## Mg2HfPt3 [P-3m1], (10-10) facet, film thickness 11.8 Å
DFT-r2SCAN results
nearest-neighbor distance averaged over all atoms: 2.670 angstrom
height difference between the highest and lowest nuclei in the film: 10.46 angstrom
minimum nearest-neighbour distance: 2.554 angstrom

## AlPSSe3 [P1], neutral Se antisite on the S site, calculated in a cell of 36 atoms
DFT-PBEsol results
calculated largest gap near E_F: 1.181 eV
calculated E_LUMO − E_HOMO: 1.181 eV

## Ru2Rh2Co5 [Imm2]
DFT-r2SCAN results
V/N: 12.4 Å^3/atom

## Ba5Au2Ga [I4/mcm], neutral Ga-site vacancy, 32-atom cell, μ_i = μ_i(pure element)
r2SCAN+D4+SOC results
remark: doubtful: it includes the strain energy of another functional's geometry
E_form: 1.14 eV

## Sc4SiAsS2 [P2/m], Al-on-Si substitution, sublattice concentration 1/4
DFT-HSE06 results
density of states N(E) averaged over approximately E_F ± 0.4 eV: 0.239 states/eV per atom

## ordered TiTa0.5Nb0.5C2 [Pmm2], P-on-C substitution (site 4 of 4), sublattice concentration 1/16
DFT-r2SCAN results
density of states N(E) averaged over approximately E_F ± 0.4 eV: 0.302 states/eV per atom

## K2PtSe2 [C2/m]
DFT-HSE06 results
calculated band gap: 1.99 eV

## RbScTe2 [R-3m], Bi-on-Te substitution, sublattice concentration 1/14
DFT-PBEsol results
remark: doubtful: the k-mesh, or the interpolation on it, may be too coarse
ΔE_sub: 2.07 eV